When an In atom (neighbours O at 2.12, 2.14, 2.15, 2.20, 2.21 and 2.22 Å; nearest metal Ga at 3.15 Å; 2.69 Å from the defect) at interstitial H (charge +1; as a hydroxyl; nearest metals In at 2.5 Å, In at 2.7 Å, Ga at 2.7 Å, In at 2.7 Å and In at 2.9 Å) in amorphous In-Ga oxide (In:Ga = 2:1) is calculated with r2SCAN (remark: such values missed their lab check, which had only other elements; a learned potential made the glass; the sign means little, as η is near 1), the QCC C_Q for In-115 is -141 MHz and the η (EFG) is 0.99.
When an In atom (bonded to 5 O; 3.42 Å from the defect) at interstitial H (charge -1; as H on metal; nearest metals Zn at 1.7 Å, In at 1.9 Å, In at 2.3 Å, In at 3.1 Å and In at 3.4 Å) in amorphous In-Zn oxide (In:Zn = 5:1) is calculated with HSE06 on r²SCAN geometries (remark: such values missed their lab check, which had only other elements; a learned potential made the glass; usually not the lowest form at this charge), the QCC C_Q for In-115 is 141 MHz.
When an In atom (bonded to 5 O; to 6 O without the defect; 2.06 Å from the defect) at an O vacancy (charge +2; the missing O was bonded to 4 In; nearest metals In at 2.1 Å, In at 2.3 Å, In at 2.5 Å, In at 2.6 Å and In at 3.3 Å) in amorphous In-Zn-O with In:Zn = 2:1 is calculated with LAK on r²SCAN geometries (remark: such values missed their lab check, which had only other elements; a learned potential made the glass), the QCC C_Q for In-115 is 163 MHz.
We ran HSE06 on r²SCAN geometries on an In atom (bonded to 5 O; 2.59 Å from the defect) at an O vacancy (charge +2; the missing O was bonded to 4 In; nearest metals In at 2.3 Å, In at 2.4 Å, In at 2.6 Å, In at 2.7 Å and Ga at 3.3 Å) in amorphous In-Ga-Zn oxide (In:Ga:Zn = 3:2:1) (remark: such values missed their lab check, which had only other elements; a learned potential made the glass; the structure isn't a minimum in HSE06) and found that its QCC C_Q for In-115 is 189 MHz.